1. RuCoZnGe (F-43m), (110) surface, 4.1 Å film: GGA-PBEsol calculated bandgap energy 0.00 eV